Simulation summary

| formula | system | theory | remark | result |
|---|---|---|---|---|
| amorphous In-Ga-Zn-O (In:Ga:Zn = 4:2:3) | Zn atom (bonded to 4 O; 2.61 Å from the defect) at interstitial H (charge -1; as a hydroxyl; nearest metals Ga at 2.4 Å, Zn at 2.6 Å, Zn at 2.8 Å, In at 2.9 Å and Ga at 3.0 Å) | HSE06 on r2SCAN geometries | such values missed their lab check; a learned potential made the glass; metals trap two of the electrons, and in HSE06 such forms are almost never as stable as charge +1 | ⁶⁷Zn quadrupolar coupling constant C_Q 18.6 MHz |
| a-InGaZnO4 (cooling rate 3 K/ps) | Zn atom (bonded to 4 O; 2.71 Å from the defect) at interstitial H (charge +1; as a hydroxyl; nearest metals Ga at 2.4 Å, In at 2.6 Å, Zn at 2.7 Å, Zn at 2.7 Å and Ga at 2.9 Å) | LAK on r2SCAN geometries | such values missed their lab check; a learned potential made the glass | ⁶⁷Zn quadrupolar coupling constant C_Q 16.3 MHz |
| amorphous In-Ga-Zn-O (In:Ga:Zn = 1:3:6) | Zn atom (bonded to 4 O; 3.61 Å from the defect) at interstitial H (charge +1; as a hydroxyl; nearest metals Zn at 2.5 Å, Zn at 2.5 Å, In at 2.7 Å, Ga at 2.9 Å and Zn at 3.0 Å) | DFT (r2SCAN) | such values missed their lab check; a learned potential made the glass; the structure isn't a minimum in HSE06 | ⁶⁷Zn quadrupolar coupling constant C_Q 18.0 MHz; η (EFG) 0.72 |
| a-Ga-Zn-O (cation ratio Ga:Zn = 2:1) | Zn atom (bonded to 5 O; 3.58 Å from the defect) at an O vacancy holding one H (charge +1; as H on metal; the missing O was bonded to 3 Ga; nearest metals Ga at 1.9 Å, Ga at 2.4 Å, Ga at 2.6 Å, Ga at 3.0 Å and Zn at 3.3 Å) | DFT (r2SCAN) | such values missed their lab check; a learned potential made the glass; includes a lasting rearrangement of the glass | ⁶⁷Zn quadrupolar coupling constant C_Q 29.3 MHz; η (EFG) 0.30 |